Simulation summary

Calculations on In on Hf's site next to a vacancy of O in monoclinic HfO2 (P21/c) (on the O site with 3 Hf neighbours at a mean 2.08 Å, net spin 1 μB at charge 0 and 0 μB at charge -1) with DD-r2SCAN (remark: one charge is never the lowest (negative U); the host also self-traps holes; such values missed their lab check) yield a vertical emission energy if radiative (hole capture at charge -1) of 2.29 eV and a vertical photoionization energy (hole release from charge 0) of 5.36 eV.
With HISS, we obtain for the point defect V<sub>Mo</sub> in 2H-molybdenum disulfide (μ<sub>tot</sub>(q = 0) = 0 μB, μ<sub>tot</sub>(q = -1) = 1 μB) (remark: the spin is unsure; may be a broken-symmetry spin state; such values missed their lab check) a vertical emission energy if radiative (electron capture at charge 0) of 1.07 eV, a vertical photoionization energy (electron release from charge -1) of 1.21 eV, a vertical emission energy if radiative (hole capture at charge -1) of 0.11 eV and a vertical photoionization energy (hole release from charge 0) of 0.25 eV.
With DD-r2SCAN, we obtain for the point defect Zn<sub>La</sub> in hexagonal lanthanum oxide (μ<sub>tot</sub>(q = 0) = 1 μB, μ<sub>tot</sub>(q = -1) = 0 μB) (remark: the same atoms are lower as another defect; such values missed their lab check) a vertical emission energy if radiative (electron capture at charge 0) of 3.53 eV and a vertical photoionization energy (electron release from charge -1) of 5.78 eV.
With DD-r2SCAN, we obtain for the (Zn<sub>Si</sub> + Bi<sub>Si</sub>) complex in diamond cubic silicon (μ<sub>tot</sub>(q = 0) = 1 μB, μ<sub>tot</sub>(q = -1) = 0 μB) (remark: such values missed their lab check) a vertical emission energy if radiative (electron capture at charge 0) of 0.75 eV, a vertical photoionization energy (electron release from charge -1) of 0.92 eV, a vertical emission energy if radiative (hole capture at charge -1) of 0.23 eV and a vertical photoionization energy (hole release from charge 0) of 0.40 eV.